When W2MoS6 (space group P-6m2, no. 187) is calculated with r2SCAN+D3(BJ), the heat of formation is -1.01 eV atom⁻¹. We ran PBEsol on SrPdTe (space group I4_1md, no. 109) and found that its heat of formation is -1.12 eV atom⁻¹. We ran MS1 on In2Si2O7 (space group C2/m) and found that its heat of formation is -2.34 eV atom⁻¹. We ran r2SCAN on Sc2Cr2CSi2 (space group C2/m, no. 12) and found that its heat of formation is -0.55 eV atom⁻¹.